First-principles data

We ran r²SCAN+rVV10 on hexagonal ZnSe and found that its magnetic moment per atom is 0.00 μ_B/atom.
We ran DFT-r2SCAN on Ag2HgSnS4 [I-42m] and found that its magnetic moment per atom is 0.00 μ_B/atom.
When MoBO3 [R-3c] is calculated with DFT-r2SCAN, the magnetic moment per atom is 0.00 μ_B/atom.
We ran HSEsol on HgGa2P3H3Te [Cmc21] and found that its magnetic moment per atom is 0.00 μ_B/atom.
When RhBi3 [Pnma] is calculated with r²SCAN+D4, the magnetic moment per atom is 0.00 μ_B/atom.
We ran DFT-r2SCAN on Sr2Nd4Y2Bi4O6Te [I4mm] (remark: 4f moments left out) and found that its magnetic moment per atom is 0.00 μ_B/atom.
We ran DFT-r2SCAN on AsP [P3m1] and found that its magnetic moment per atom is 0.00 μ_B/atom.
When CaSnTe2 [P4/mmm] is calculated with r²SCAN+rVV10, the magnetic moment per atom is 0.00 μ_B/atom.
We ran DFT-HSE06 on CaTh2O5 [P21/c] and found that its magnetic moment per atom is 0.00 μ_B/atom.
We ran r²SCAN+rVV10 on Ag2CdSiTe2Se2 [C2] and found that its magnetic moment per atom is 0.00 μ_B/atom.
When WRe2Si5 [P4/mmm] is calculated with DFT-r2SCAN, the magnetic moment per atom is 0.00 μ_B/atom.
When MnNi4Be3 [P4/mmm] is calculated with DFT-r2SCAN, the magnetic moment per atom is 0.00 μ_B/atom.